DFT results

| crystal | space group | system | method | remark | result |
|---|---|---|---|---|---|
| rhombohedral CaNiSi2 (calcium nickel silicide) | R3m | - | SevenNet-0 (machine-learned potential) | - | lowest Γ-point phonon frequency excluding acoustic modes (imaginary reported as negative) 134.0 cm^-1 |
| ZrTeHCl | R3m | - | rVV10 | without LO-TO splitting | maximum zone-center phonon frequency (no LO-TO splitting) 1092 cm^-1 |
| monoclinic C6N4 | P2_1/c | at 1 GPa | r2SCAN+D3(BJ) | - | lowest Γ-point phonon frequency excluding acoustic modes (imaginary reported as negative) 50.30 cm^-1 |
| tetragonal ordered Ta0.5Nb0.5Pd | P4/mmm | - | PET-OMat-S (machine-learned potential) | - | G_VRH 79.87 GPa; E_VRH 210.4 GPa; elastic constant C11 255.2 GPa; elastic constant C12 216.8 GPa; elastic constant C13 110.0 GPa; elastic constant C33 339.9 GPa |
| tetragonal InAl2NAs2 | I-4m2 | +2% biaxial strain in the (001) plane | PBEsol | without LO-TO splitting | maximum zone-center phonon frequency (no LO-TO splitting) 414 cm^-1 |
| tetragonal ordered Ba2Mg0.5Cd0.5 | P4/mmm | - | WC+SOC | - | electronic DOS in a window of about ±0.2 eV centered on the Fermi energy 1.068 states/eV per atom |
| tetragonal HfRu2B2 (hafnium ruthenium boride) | I4/mmm | at 4 GPa | LDA | - | volume per atom 11.5 Å³/atom |
| orthorhombic Mg-La-Zn-Hg compound Mg4La2Zn3Hg | Amm2 | - | r2SCAN | - | electronic DOS in a window of about ±0.4 eV centered on the Fermi energy 0.714 states/eV per atom; highest zone-center phonon frequency of the computed cell 264.5 cm^-1 |
| Fe2Ga3 | P-3m1 | - | HSE06 | - | electronic DOS in a window of about ±0.2 eV centered on the Fermi energy 0.193 states/eV per atom; spin polarisation near the Fermi level -5.31 %; maximum local spin moment 2.843 μ_B |
| orthorhombic MgCdZnS3 (magnesium cadmium zinc sulfide) | Imm2 | - | PBEsol | - | conduction-band effective mass 0.18 m_0 |
| tetragonal NaBa4AuC2O10 | I-42m | at 12 GPa | HSE06 | - | volume per atom 13.4 Å³/atom |
| cubic Zn-Co-Ga compound ZnCo2Ga | Fm-3m | - | AM05 | - | volume per atom 11.3 Å³/atom |